Simulation summary

With SCAN, we obtain for a B5P2AsSb2(100) slab (C2, No. 5) (11.5 Å thick film) a CBM depth below vacuum of 4.53 eV. Calculations on a free-standing 2D crystal of ReNb3Se8 (Cm, No. 8) (1L nanosheet) with rVV10 yield a CBM depth below vacuum of 5.42 eV. Calculations on an ordered Cd0.5Hg0.5S(100) slab (Pna21, No. 33) (10.8 Å thick film) with HSE yield a CBM depth below vacuum of 4.46 eV. Calculations on a Be2MgS3(010) slab (Cc, No. 9) (16.4 Å thick film) with GGA-PBEsol yield a CBM depth below vacuum of 3.06 eV. With rVV10, we obtain for a sheet of Sb6S4Te5 (C2/m) (2 layers) a CBM depth below vacuum of 4.95 eV. Calculations on the (010) surface of wolframite-type GaTaO4 (P2/c) (5.6 Å film) with HISS+SOC (remark: doubtful: the cells may differ in a second way, such as a distortion that only some of them made, so their differences needn't come from the stated change) yield a CBM depth below vacuum of 2.99 eV. Calculations on a sheet of PdSeO3 (C2/m) (3 layers) with HISS yield a CBM depth below vacuum of 3.65 eV. Calculations on the (11-20) surface of InBiSe2 (R3m) (8.4 Å film) with LAK yield a CBM depth below vacuum of 3.25 eV. With HISS, we obtain for the (001) surface of CuCo2As2O8 (P-1) (12.4 Å film) a CBM depth below vacuum of 4.90 eV. With HSE, we obtain for a neutral missing S atom (v_S) (next to 2 In and 1 Sc) in a sheet of InScS3 (20 atoms per supercell) (remark: doubtful) a CBM depth below vacuum of 4.70 eV. With GGA-PBEsol, we obtain for a scheelite-type CrSrO4(001) slab (6.1 Å thick film) a CBM depth below vacuum of 4.44 eV. With HSE, we obtain for the (100) surface of BeAg2SnS4 (I-4) (5.6 Å film) a CBM depth below vacuum of 3.28 eV. With r²SCAN+SOC, we obtain for a LaKSSe(11-20) slab (R3m, No. 160) (6.5 Å thick film) a CBM depth below vacuum of 2.17 eV. With HISS+SOC, we obtain for a BiGaSr(010) slab (Pnma, No. 62) (9.7 Å thick film) a CBM depth below vacuum of 3.61 eV. With GGA-PBEsol, we obtain for a Pb3MgS4(11-20) slab (R-3m, No. 166) (4.0 Å thick film) a CBM depth below vacuum of 2.80 eV. With r²SCAN, we obtain for a neutral Se vacancy (site 2 of 3) in a sheet of HfSnSSe3 (24-atom cell) a CBM depth below vacuum of 5.02 eV. With HSE, we obtain for a NbVO4(110) slab (C2/m, No. 12) (7.3 Å thick film) a CBM depth below vacuum of 3.51 eV. Calculations on a LiRbTeCl6(11-20) slab (P312, No. 149) (6.6 Å thick film) with optB88-vdW yield a CBM depth below vacuum of 5.26 eV. Calculations on a free-standing 2D crystal of WSSe (Pm, No. 6) (N = 4 layers) with rev-vdW-DF2 (remark: doubtful) yield a CBM depth below vacuum of 4.20 eV. With GGA-PBEsol, we obtain for a (110) film of LaCN2F (about 13 Å thick (on the ordered crystal's own axes), with H for the outermost F) a CBM depth below vacuum of 2.61 eV. With AM05, we obtain for an Y-for-Sc substitution (Y_Sc) in a sheet of ScI3 (sublattice concentration 1/8) a CBM depth below vacuum of 3.85 eV. With r²SCAN, we obtain for a CuLaO3(010) slab (Pbcm, No. 57) (6.3 Å thick film) a CBM depth below vacuum of 3.96 eV. With HSE, we obtain for a Sr2ZnNBi(010) slab (P21/m, No. 11) (8.4 Å thick film) a CBM depth below vacuum of 2.69 eV. Calculations on a NbK3O2S2(110) slab (Fmm2, No. 42) (13.7 Å thick film) with GGA-PBEsol yield a CBM depth below vacuum of 2.35 eV. With r²SCAN, we obtain for an ordered In0.5Ga0.5S(010) slab (P21/m, No. 11) (7.3 Å thick film) a CBM depth below vacuum of 3.38 eV. Calculations on a free-standing 2D crystal of Ga3SeS2 with HSE (remark: doubtful) yield a CBM depth below vacuum of 3.37 eV. Calculations on a sheet of Ga2SeS (P-3m1) (3 layers) with rVV10 (remark: doubtful) yield a CBM depth below vacuum of 3.96 eV. Calculations on a free-standing 2D crystal of Rh2BaF12 (P-1, No. 2) (N = 2 layers) with r²SCAN yield a CBM depth below vacuum of 8.57 eV. Calculations on a MoBaSbO6(11-20) slab (P312, No. 149) (10.8 Å thick film) with GGA-PBEsol yield a CBM depth below vacuum of 4.54 eV. With HSE12s, we obtain for a free-standing 2D crystal of MnCa2Br6 (C2/m, No. 12) (1L nanosheet) a CBM depth below vacuum of 2.55 eV. Calculations on a WScN3(001) slab (P21/m, No. 11) (7.5 Å thick film) with HSE yield a CBM depth below vacuum of 2.91 eV. Calculations on a free-standing 2D crystal of Hf2S2SeTe (Pm, No. 6) (N = 2 layers) with HSEsol (remark: doubtful) yield a CBM depth below vacuum of 5.11 eV.